Compound; Symmetry; System; Method; Remark; Result
AgI₄Li₃; Amm2; -; LDA; doubtful: it includes the strain energy of another functional's geometry; relative energy vs. I4̄2m ordering -0.285 meV atom⁻¹
Ag₂RaS₄Si; I222; -; HSE06; -; ΔHf -1.00 eV/atom
Ba₂NiPtS₆; Fm3̄m; at 3 GPa; TM; -; volume per atom 20.2 Å^3/atom
Fe₂Ir₇MnNi₂; Cmm2; -; PET-OMat-S (machine-learned potential); -; lowest Γ-point phonon frequency excluding acoustic modes (imaginary reported as negative) 78.43 1/cm
Ga₄HfZr; P6/mmm; -; PET-OMat-S (machine-learned potential); -; volume per atom 17.8 Å^3/atom
BN; P6̄m2; +1% uniaxial strain along [1-100]; r2SCAN+rVV10; -; average transverse strain -0.090 %
Ca₂CeIn₉; I4/mmm; -; SevenNet-l3i5 (machine-learned potential); -; "shear modulus (VRH average) 12.58 GPa; Hill-averaged Young's modulus 33.93 GPa; c11 56.96 GPa; c12 24.62 GPa; c13 31.12 GPa; c33 49.20 GPa"
Cu₇W₆; R3̄m; +2% uniaxial strain along [1-100]; r2SCAN; -; volume per atom 13.3 Å^3/atom